Simulation summary

We ran r2SCAN+rVV10 on NpHCl2 in P63/mmc and found that its conduction-band effective mass parallel to the ab plane is 5.9 m0. We ran r2SCAN+U on delafossite cuprous ferrite in #166 and found that its conduction-band effective mass parallel to the ab plane is 1.6 m0 and its electron mass parallel to the c-axis is 2.4 m0. We ran DFT (r2SCAN) on Sc3O3N in #11 and found that its electron mass parallel to the a-axis is 0.31 m0 and its effective mass of electrons along the crystallographic b axis is 0.34 m0. Measurements on HgSe (F-43m) find an electron mass of 0.03 m_e (density-of-states). When HgSe (mercury selenide) in #62 is calculated with r2SCAN+rVV10, the effective mass of electrons along the crystallographic b axis is 0.075 m0, the electron mass parallel to the c-axis is 0.18 m0 and the electron mass parallel to the a-axis is 0.75 m0. When K2Li2PuS4 in #12 is calculated with DFT (r2SCAN), the m_e* at 3° from a is 10 m0 and the effective mass of electrons along the crystallographic b axis is 33 m0. We ran r2SCAN+rVV10 on C5H4N4O in #14 and found that its electron mass parallel to the c-axis is 1.8 m0, its m_e* (⊥ bc) is 7.2 m0 and its effective mass of electrons along the crystallographic b axis is 32 m0. We ran r2SCAN+U on Ca2MnZrO6 in P21/c and found that its electron mass parallel to the a-axis is 0.48 m0, its effective mass of electrons along the crystallographic b axis is 0.51 m0 and its electron effective mass perpendicular to the ab plane is 12 m0. We ran r2SCAN+rVV10 on C4H18N2O9P2 in #2 and found that its conduction-band effective mass at 21° from the normal to the (001) plane is 0.69 m0, its effective electron mass at 23° to the b* axis is 1.0 m0 and its m_e* at 11° from a is 1.5 m0. We ran r2SCAN+rVV10 on Tl2(SeO3)3 in #14 and found that its effective mass of electrons along the crystallographic b axis is 0.91 m0, its electron effective mass at 17° from the normal to the bc plane is 4.0 m0 and its electron effective mass along a direction 17° from [001] is 4.7 m0. We ran DFT (r2SCAN) on Cu2ZrTeSeS in #12 and found that its effective mass of electrons along the crystallographic b axis is 0.44 m0, its electron effective mass at 12° from the normal to the bc plane is 1.2 m0 and its electron effective mass along a direction 12° from [001] is 3.8 m0. We ran r2SCAN+U on Ac2MgMoO6 in P-1 and found that its electron mass parallel to the a-axis is 1.4 m0 and its effective mass of electrons along the crystallographic b axis is 1.9 m0. When Li4HoTm3S8 in R-3m is calculated with DFT (r2SCAN), the conduction-band effective mass parallel to the ab plane is 0.46 m0 and the electron mass parallel to the c-axis is 0.59 m0.